Calculated properties

Compound & Space group & Case & Functional & Result & expt. \\
\hline
LaF$_{3}$ & P$\bar{3}$m1 & - & r2SCAN meta-GGA & density 4.56 g/cm³; energy above competing phases 99 meV/atom; cohesive energy 6.05 eV/atom & LaF3 (P-3c1): cohesive energy 6.13 eV per atom (heats of formation); LaF3 (hexagonal, P-3c1): density 5.94 g/cm³ \\
LaSmSiO5 & C2/c & - & r2SCAN meta-GGA & density 5.60 g/cm³; energy above competing phases 11 meV/atom & LaSmSiO5 (P21/c): density 6.1 g/cm³ (solid solution) \\
SiO & C2 & - & r2SCAN meta-GGA & density 2.41 g/cm³; energy above competing phases 49 meV/atom; cohesive energy 5.97 eV/atom & SiO (phase not stated): density 2.1 g/cm³ \\
SnFeNb & F$\bar{4}$3m & - & r2SCAN meta-GGA & density 8.09 g/cm³; energy above competing phases 86 meV/atom; cohesive energy 4.81 eV/atom; states at Fermi level 0.34 per eV per atom & - \\
MoReAlSi3 & P42/mnm & - & r2SCAN meta-GGA & density 8.11 g/cm³; energy above competing phases 48 meV/atom; cohesive energy 5.58 eV/atom; states at Fermi level 0.10 per eV per atom & - \\
Ho$_{2}$SrO$_{4}$ & Pnma & - & r2SCAN+rVV10 & density 8.05 g/cm³; energy above competing phases -24 meV/atom & - \\
Ni$_{2}$MnLa & Cmcm & - & r2SCAN meta-GGA & density 7.12 g/cm³; energy above competing phases 110 meV/atom; cohesive energy 4.28 eV/atom; states at Fermi level 0.44 per eV per atom & - \\
LiCaP & Pm & - & LAK & density 2.22 g/cm³; energy above competing phases 37 meV/atom & - \\
BaO & Amm2 & - & r2SCAN meta-GGA & density 4.46 g/cm³; energy above competing phases 270 meV/atom; cohesive energy 4.93 eV/atom & BaO (Fm-3m): density 5.992 g/cm³, cohesive energy 5.09 eV per atom \\
Ga$_{5}$CaSi$_{3}$ & P2$_{1}$/m & - & r2SCAN meta-GGA & density 4.27 g/cm³; energy above competing phases 49 meV/atom; cohesive energy 3.55 eV/atom; states at Fermi level 0.03 per eV per atom & - \\
Al$_{3}$Ga$_{3}$Co$_{7}$Mn & R3 & - & r2SCAN meta-GGA & density 7.74 g/cm³; energy above competing phases 23 meV/atom; cohesive energy 4.30 eV/atom; states at Fermi level 0.29 per eV per atom & - \\
alpha-W$_{2}$La$_{2}$O$_{9}$ & - & - & r2SCAN+rVV10 & density 7.59 g/cm³; cohesive energy 6.99 eV/atom & - \\
HgZnSb2 & P21/m & - & r2SCAN+rVV10 & density 7.55 g/cm³; cohesive energy 1.93 eV/atom; states at Fermi level 0.012 per eV per atom & - \\
MoYO$_{4}$ & P$\bar{1}$ & - & r2SCAN meta-GGA & density 5.26 g/cm³; cohesive energy 6.38 eV/atom & - \\
OsCuCa$_{3}$O$_{6}$ & R$\bar{3}$c & - & r2SCAN+U & density 5.75 g/cm³ & - \\
Fr2NiFeO4 & P21/m & - & r2SCAN+U & density 6.81 g/cm³; energy above competing phases 38 meV/atom & - \\
Mg2FeReO6 & R3 & - & r2SCAN+U & density 6.18 g/cm³; energy above competing phases 54 meV/atom; states at Fermi level 0.29 per eV per atom & - \\
YNi2C2 & P4/nmm & - & r2SCAN meta-GGA & density 6.47 g/cm³; energy above competing phases 224 meV/atom; cohesive energy 5.87 eV/atom; states at Fermi level 0.47 per eV per atom & - \\
B2 AlRu & - & - & r2SCAN meta-GGA & density 8.02 g/cm³; cohesive energy 5.66 eV/atom; states at Fermi level 0.772 per eV per atom & density 7.87 g/cm³ (CsCl type (B2), theoretical density) \\
Ti3Ta2N4 & P-3m1 & - & r2SCAN meta-GGA & density 9.61 g/cm³; cohesive energy 7.07 eV/atom; states at Fermi level 0.459 per eV per atom & - \\
RuY$_{2}$O$_{7}$ & Cm & - & r2SCAN+rVV10 & density 4.53 g/cm³; energy above competing phases 84 meV/atom; cohesive energy 5.87 eV/atom; states at Fermi level 0.17 per eV per atom & - \\
NiAs-type PtSb & P63/mmc & no spin & r2SCAN+rVV10 & density 12.74 g/cm³; cohesive energy 4.88 eV/atom; states at Fermi level 0.423 per eV per atom & - \\
NbSnSrRbO$_{6}$ & F$\bar{4}$3m & - & r2SCAN meta-GGA & density 5.99 g/cm³; energy above competing phases 36 meV/atom; cohesive energy 5.49 eV/atom & - \\
AuGeAs & R3m & no spin & r2SCAN+rVV10 & density 8.03 g/cm³; cohesive energy 3.64 eV/atom & - \\